Computed values

formula & system & method & remark & trap level E$_{t}$ − E$_{v}$ (0/+1) [eV] \\
\hline
La interstitial in a-GeO$_{2}$ & mean over cells' lowest sites & PBEsol on r2SCAN geometries & not checked against measurements; a learned potential made the glass; charge or spin leaves the guest in some cells & 3.34 \\